First-principles data

A (100) slab of AlSb (aluminum antimonide) in P4₂/mnm (11.2 Å slab) was studied in BLYP, where its E_vac − E_CBM equals 4.38 eV. When AlSb (zincblende, F-43m) is measured, the electron affinity is 3.65 eV.

Within r2SCAN meta-GGA, a (112̄0) slab of Hf₃N₄ (hafnium(IV) nitride) in R3̄m (6.8 Å slab) is found to have an E_vac − E_CBM of 2.26 eV.

A sheet of MgSn2O3 in Pmm2 (2 layers) was studied in rVV10 (remark: doubtful), where its E_vac − E_CBM equals 2.26 eV.

Within HISS, CdZn₂Se₃(010) in Cc (12.3 Å slab) is found to have an E_vac − E_CBM of 3.75 eV.

A free-standing 2D crystal of MgSn₇O₈ in Amm2 (1-layer slab) was studied in sX-LDA (remark: doubtful), where its E_vac − E_CBM equals 2.48 eV.

Within HSE06 hybrid DFT, a free-standing 2D crystal of ordered GaTe₀.₅S₀.₅ is found to have an E_vac − E_CBM of 3.71 eV.

The (010) surface of Sr3Cu2O5 in Immm (5.9 Å film) was studied in vdW-DF-cx, where its E_vac − E_CBM equals 3.05 eV.

A sheet of HgSe in Pnma (3 layers) was studied in r²SCAN+D3(BJ), where its E_vac − E_CBM equals 4.59 eV.

Within HSE12, a film with its surfaces parallel to the (100) planes of Rb₂NiSb₂ (film thickness ~7 Å, plane indexed on the ordered lattice) is found to have an E_vac − E_CBM of 1.63 eV.

Within HSE06 hybrid DFT, a sheet of Hf3S4Se2 is found to have an E_vac − E_CBM of 4.79 eV.

Within DFT (PBEsol), Ra₂AuO₃(010) in Immm (8.9 Å slab) is found to have an E_vac − E_CBM of 1.66 eV.

A free-standing 2D crystal of Ca₂CdI₆ in P3̄1m (1-layer slab) was studied in r²SCAN+rVV10, where its E_vac − E_CBM equals 3.58 eV.